Calculated properties

Q: What does rev-vdW-DF2 give for solid C16H41N3Si3 (SMILES CC(C)N=C(N(C(C)C)[Si](C)(C)C)N([Si](C)(C)C)[Si](C)(C)C) (molecular crystal, space group P-1, 2 formula units per primitive cell)?
A: The lowest optical phonon frequency at q = 0 is 24 cm-1.